Calculated properties

SnGe4Se2Te3 in Cm, (010) surface, 4.1 Å film | DFT (LDA) | electron affinity: 4.2 eV